Within LAK on r²SCAN geometries, a Ga atom (bonded to 4 O; 3.27 Å from the defect) at an O vacancy (charge +2; the missing O was bonded to 3 Ga; nearest metals Ga at 2.5 Å, Ga at 3.3 Å, Zn at 3.3 Å, Zn at 3.4 Å and Ga at 3.5 Å) in amorphous gallium-zinc oxide (2:1 Ga:Zn) (remark: such values missed their lab check; a learned potential made the glass; includes a lasting rearrangement of the glass) is found to have a quadrupole coupling C_Q of ⁷¹Ga of -19.9 MHz.
A Ga atom (bonded to 4 O at 1.81 to 1.88 Å) in amorphous form of Ga$_2$O$_3$ (defect-free, quenched sample 7) was studied in HSE06 on r²SCAN geometries (remark: such values missed their lab check; a learned potential made the glass), where its quadrupole coupling C_Q of ⁷¹Ga equals -21.8 MHz.
Within r2SCAN meta-GGA, a Ga atom (with a share of the trapped electrons; neighbours O at 1.87, 1.93 and 2.01 Å; nearest metal In at 2.56 Å; 3.28 Å from the defect) at interstitial H (charge -1; as a hydroxyl; nearest metals In at 2.4 Å, Ga at 2.5 Å, Ga at 2.7 Å, In at 2.8 Å and In at 2.8 Å) in amorphous multicomponent oxide with In, Ga and Zn cations in a mole ratio of 1:4:1 (remark: such values missed their lab check; a learned potential made the glass; metals trap two of the electrons, and in HSE06 such forms are almost never as stable as charge +1; includes a lasting rearrangement of the glass) is found to have a quadrupole coupling C_Q of ⁷¹Ga of -30.5 MHz and a field-gradient asymmetry η of 0.11.
A Ga atom (with a share of the trapped electrons; neighbours O at 1.91, 1.92 and 1.95 Å; nearest metal In at 2.66 Å; 1.57 Å from the defect) at an O vacancy holding one H (charge -1; as H on metal; the missing O was bonded to 1 In and 2 Ga; nearest metals Ga at 1.6 Å, In at 1.7 Å, Ga at 2.2 Å, Ga at 3.3 Å and In at 3.4 Å) in amorphous indium-gallium oxide (1:5 In:Ga) was studied in r2SCAN meta-GGA (remark: such values missed their lab check; a learned potential made the glass; metals trap two of the electrons, and in HSE06 such forms are almost never as stable as charge +1; includes a lasting rearrangement of the glass; the sign means little, as η is near 1), where its quadrupole coupling C_Q of ⁷¹Ga equals 22.6 MHz and its field-gradient asymmetry η equals 0.99.
A Ga atom (bonded to 4 O; 3.66 Å from the defect) at interstitial H (charge -1; as a hydroxyl; nearest metals Zn at 2.2 Å, Ga at 2.5 Å, Zn at 2.5 Å, Zn at 2.7 Å and Ga at 3.0 Å) in amorphous gallium-zinc oxide (1:1 Ga:Zn) was studied in HSE06 on r²SCAN geometries (remark: such values missed their lab check; a learned potential made the glass; metals trap two of the electrons), where its quadrupole coupling C_Q of ⁷¹Ga equals 17.6 MHz.
Within r2SCAN meta-GGA, a Ga atom (bonded to 5 O at 1.85 to 2.04 Å) in amorphous indium-gallium oxide (1:2 In:Ga) (defect-free, quenched sample 7) (remark: such values missed their lab check; a learned potential made the glass) is found to have a quadrupole coupling C_Q of ⁷¹Ga of -10.7 MHz and a field-gradient asymmetry η of 0.54.
Within HSE06 on r²SCAN geometries, a Ga atom (bonded to 4 O; 3.60 Å from the defect) at an O vacancy with one H 2.4 Å away (charge -1; as H on metal; the missing O was bonded to 2 Ga and 1 Zn; the metals nearest to the vacant site are Zn at 1.4 Å, Ga at 1.4 Å, Ga at 2.0 Å, Zn at 3.4 Å and Zn at 3.7 Å) in amorphous InGaZnO4 (cooled at 3 K/ps) (remark: such values missed their lab check; a learned potential made the glass; it may ionize in a larger cell; metals trap two of the electrons, and in HSE06 such forms are almost never as stable as charge +1) is found to have a quadrupole coupling C_Q of ⁷¹Ga of 31.2 MHz.
Within LAK on r²SCAN geometries, a Ga atom (bonded to 4 O; 3.80 Å from the defect) at an O vacancy holding one H (charge +1; as H on metal; the missing O was bonded to 1 Ga and 2 Zn; nearest metals Zn at 1.7 Å, Zn at 1.8 Å, Ga at 2.9 Å, Zn at 3.0 Å and Zn at 3.5 Å) in amorphous gallium-zinc oxide (1:5 Ga:Zn) (remark: such values missed their lab check; a learned potential made the glass) is found to have a quadrupole coupling C_Q of ⁷¹Ga of 22.7 MHz.
A Ga atom (bonded to 4 O; 3.04 Å from the defect) at an O vacancy (charge 0; the missing O was bonded to 3 Ga; nearest metals Ga at 1.6 Å, Ga at 1.7 Å, Ga at 2.1 Å, Zn at 2.8 Å and Ga at 3.0 Å) in amorphous gallium-zinc oxide (5:1 Ga:Zn) was studied in r2SCAN meta-GGA (remark: such values missed their lab check; a learned potential made the glass), where its quadrupole coupling C_Q of ⁷¹Ga equals 17.4 MHz and its field-gradient asymmetry η equals 0.22.
Within HSE06 on r²SCAN geometries, a Ga atom (bonded to 4 O; 3.60 Å from the defect) at an O vacancy (charge 0; the missing O was bonded to 1 Ga and 3 Zn; nearest metals Ga at 1.6 Å, Zn at 1.6 Å, Zn at 2.1 Å, Zn at 2.4 Å and Ga at 3.4 Å) in amorphous multicomponent oxide with In, Ga and Zn cations in a mole ratio of 1:3:6 (remark: such values missed their lab check; a learned potential made the glass) is found to have a quadrupole coupling C_Q of ⁷¹Ga of 18.3 MHz.
A Ga atom (with a share of the trapped electrons; neighbours O at 1.84, 1.86 and 1.94 Å; nearest metal In at 2.76 Å; 1.69 Å from the defect) at an O vacancy (charge 0; the missing O was bonded to 2 In, 1 Ga and 1 Zn; nearest metals In at 1.4 Å, Ga at 1.7 Å, In at 2.5 Å, Zn at 2.6 Å and In at 3.5 Å) in amorphous multicomponent oxide with In, Ga and Zn cations in a mole ratio of 10:1:1 was studied in HSE06 on r²SCAN geometries (remark: such values missed their lab check; a learned potential made the glass), where its quadrupole coupling C_Q of ⁷¹Ga equals 19.3 MHz and its field-gradient asymmetry η equals 0.18.
A Ga atom (bonded to 4 O; to 5 O without the defect; 3.56 Å from the defect) at an O vacancy holding one H (charge -1; as H on metal; the missing O was bonded to 2 In and 2 Zn; nearest metals In at 1.6 Å, In at 2.0 Å, Zn at 2.1 Å, Zn at 3.2 Å and Zn at 3.5 Å) in amorphous multicomponent oxide with In, Ga and Zn cations in a mole ratio of 5:1:3 was studied in HSE06 on r²SCAN geometries (remark: such values missed their lab check; a learned potential made the glass; metals trap two of the electrons, and in HSE06 such forms are almost never as stable as charge +1), where its quadrupole coupling C_Q of ⁷¹Ga equals 11.5 MHz.
Within LAK on r²SCAN geometries, a Ga atom (with a share of the trapped electrons; neighbours O at 1.86, 1.92, 2.01 and 2.35 Å; nearest metal In at 2.76 Å; 3.54 Å from the defect) at an O vacancy holding one H (charge -1; as H on metal; the missing O was bonded to 2 In, 1 Ga and 1 Zn; nearest metals In at 2.1 Å, Zn at 2.1 Å, Ga at 2.3 Å, In at 2.9 Å and Ga at 3.4 Å) in amorphous multicomponent oxide with In, Ga and Zn cations in a mole ratio of 2:3:1 (remark: such values missed their lab check; a learned potential made the glass; it may ionize in a larger cell; metals trap two of the electrons, and in HSE06 such forms are almost never as stable as charge +1) is found to have a quadrupole coupling C_Q of ⁷¹Ga of -10.1 MHz and a field-gradient asymmetry η of 0.67.
A Ga atom (bonded to 4 O; 3.57 Å from the defect) at an O vacancy (charge 0; the missing O was bonded to 1 Ga and 3 Zn; nearest metals Zn at 1.2 Å, Ga at 1.4 Å, Zn at 3.0 Å, Zn at 3.2 Å and Ga at 3.2 Å) in amorphous multicomponent oxide with In, Ga and Zn cations in a mole ratio of 1:3:2 was studied in LAK on r²SCAN geometries (remark: such values missed their lab check; a learned potential made the glass; includes a lasting rearrangement of the glass), where its quadrupole coupling C_Q of ⁷¹Ga equals 23.2 MHz.
A Ga atom (with a share of the trapped electrons; neighbours O at 1.90, 1.92 and 1.93 Å; nearest metal Zn at 2.49 Å; 1.69 Å from the defect) at an O vacancy (charge 0; the missing O was bonded to 2 Ga and 1 Zn; nearest metals Zn at 1.6 Å, Ga at 1.7 Å, Ga at 2.3 Å, Ga at 2.8 Å and Zn at 3.7 Å) in amorphous multicomponent oxide with In, Ga and Zn cations in a mole ratio of 1:2:1 was studied in HSE06 on r²SCAN geometries (remark: such values missed their lab check; a learned potential made the glass), where its quadrupole coupling C_Q of ⁷¹Ga equals -24.3 MHz and its field-gradient asymmetry η equals 0.51.
A Ga atom (bonded to 4 O; 3.67 Å from the defect) at interstitial H (charge -1; as a hydroxyl; nearest metals Ga at 2.6 Å, In at 2.7 Å, In at 2.9 Å, In at 2.9 Å and Ga at 2.9 Å) in amorphous indium-gallium oxide (1:1 In:Ga) was studied in r2SCAN meta-GGA (remark: such values missed their lab check; a learned potential made the glass; metals trap two of the electrons, and in HSE06 such forms are almost never as stable as charge +1), where its quadrupole coupling C_Q of ⁷¹Ga equals 12.9 MHz and its field-gradient asymmetry η equals 0.88.
Within r2SCAN meta-GGA, a Ga atom (bonded to 5 O; 2.38 Å from the defect) at an O vacancy holding two H (charge +2; as one H on metal and a hydroxyl; the missing O was bonded to 3 In; nearest metals In at 2.1 Å, In at 2.1 Å, In at 2.2 Å, In at 3.0 Å and In at 3.5 Å) in amorphous multicomponent oxide with In, Ga and Zn cations in a mole ratio of 4:1:1 (remark: such values missed their lab check; a learned potential made the glass; the structure isn't a minimum in HSE06) is found to have a quadrupole coupling C_Q of ⁷¹Ga of 12.3 MHz and a field-gradient asymmetry η of 0.27.
A Ga atom (with a share of the trapped electrons; neighbours O at 1.86, 1.87 and 1.99 Å; nearest metal Zn at 2.44 Å; 2.39 Å from the defect) at interstitial H (charge -1; as a hydroxyl; nearest metals Ga at 2.4 Å, Zn at 2.5 Å, Zn at 2.5 Å, Zn at 2.7 Å and Zn at 2.7 Å) in amorphous Ga-Zn oxide (Ga:Zn = 1:2) was studied in HSE06 on r²SCAN geometries (remark: such values missed their lab check; a learned potential made the glass; metals trap two of the electrons, and in HSE06 such forms are almost never as stable as charge +1; includes a lasting rearrangement of the glass), where its quadrupole coupling C_Q of ⁷¹Ga equals -28.1 MHz and its field-gradient asymmetry η equals 0.66.
A Ga atom (bonded to 4 O at 1.78 to 1.87 Å) in amorphous indium-gallium oxide (2:1 In:Ga) (defect-free, quenched sample 8) was studied in r2SCAN meta-GGA (remark: such values missed their lab check; a learned potential made the glass; the sign means little, as η is near 1), where its quadrupole coupling C_Q of ⁷¹Ga equals 14.9 MHz and its field-gradient asymmetry η equals 0.97.
Within HSE06 on r²SCAN geometries, a Ga atom (bonded to 4 O; 3.86 Å from the defect) at an O vacancy holding one H (charge -1; as H on metal; the missing O was bonded to 1 In, 1 Ga and 1 Zn; nearest metals Zn at 1.9 Å, Ga at 1.9 Å, In at 2.2 Å, Ga at 3.2 Å and In at 3.7 Å) in amorphous multicomponent oxide with In, Ga and Zn cations in a mole ratio of 3:2:1 (remark: such values missed their lab check; a learned potential made the glass; metals trap two of the electrons, and in HSE06 such forms are almost never as stable as charge +1; the sign means little, as η is near 1) is found to have a quadrupole coupling C_Q of ⁷¹Ga of -12.7 MHz.
Within HSE06 on r²SCAN geometries, a Ga atom (bonded to 4 O; 3.54 Å from the defect) at an O vacancy (charge +2; the missing O was bonded to 2 In and 1 Ga; nearest metals Ga at 2.1 Å, In at 2.5 Å, In at 2.7 Å, In at 3.1 Å and In at 3.2 Å) in amorphous indium-gallium oxide (3:1 In:Ga) (remark: such values missed their lab check; a learned potential made the glass) is found to have a quadrupole coupling C_Q of ⁷¹Ga of 25.3 MHz.
A Ga atom (neighbours O at 1.88, 1.89, 1.99 and 2.23 Å; H at 1.64 Å; nearest metal Zn at 2.93 Å; 1.64 Å from the defect) at an O vacancy with one H 3.7 Å away (charge -1; as H on metal; the missing O was bonded to 1 In, 1 Ga and 1 Zn; the metals nearest to the vacant site are In at 2.2 Å, In at 2.6 Å, Ga at 3.3 Å, Zn at 3.6 Å and Ga at 3.8 Å) in amorphous multicomponent oxide with In, Ga and Zn cations in a mole ratio of 2:1:1 was studied in LAK on r²SCAN geometries (remark: such values missed their lab check; a learned potential made the glass; it may ionize in a larger cell; metals trap two of the electrons, and in HSE06 such forms are almost never as stable as charge +1; includes a lasting rearrangement of the glass), where its quadrupole coupling C_Q of ⁷¹Ga equals -25.7 MHz and its field-gradient asymmetry η equals 0.65.
A Ga atom (bonded to 4 O at 1.84 to 1.88 Å) (the lower in coupling of 2 such) in amorphous multicomponent oxide with In, Ga and Zn cations in a mole ratio of 1:1:4 (defect-free, quenched sample 6) was studied in HSE06 on r²SCAN geometries (remark: such values missed their lab check; a learned potential made the glass), where its quadrupole coupling C_Q of ⁷¹Ga equals 10.3 MHz.
A Ga atom (neighbours O at 1.84, 1.85 and 1.88 Å; H at 1.52 Å; nearest metal In at 2.94 Å; 1.52 Å from the defect) at an O vacancy with one H 3.7 Å away (charge -1; as H on metal; the missing O was bonded to 2 Ga and 1 Zn; the metals nearest to the vacant site are Zn at 1.4 Å, In at 1.9 Å, Zn at 2.3 Å, Ga at 3.0 Å and Zn at 3.3 Å) in amorphous multicomponent oxide with In, Ga and Zn cations in a mole ratio of 1:1:2 was studied in r2SCAN meta-GGA (remark: such values missed their lab check; a learned potential made the glass; metals trap two of the electrons, and in HSE06 such forms are almost never as stable as charge +1), where its quadrupole coupling C_Q of ⁷¹Ga equals -29.2 MHz and its field-gradient asymmetry η equals 0.77.
A Ga atom (neighbours O at 1.82, 1.82 and 1.91 Å; H at 1.56 Å; nearest metal In at 3.01 Å; 1.56 Å from the defect) at an O vacancy holding one H (charge +1; as H on metal; the missing O was bonded to 2 In, 1 Ga and 1 Zn; nearest metals Ga at 1.7 Å, In at 2.2 Å, In at 2.3 Å, Zn at 2.7 Å and Ga at 3.2 Å) in amorphous multicomponent oxide with In, Ga and Zn cations in a mole ratio of 3:1:1 was studied in r2SCAN meta-GGA (remark: such values missed their lab check; a learned potential made the glass; includes a lasting rearrangement of the glass), where its quadrupole coupling C_Q of ⁷¹Ga equals 23.6 MHz and its field-gradient asymmetry η equals 0.48.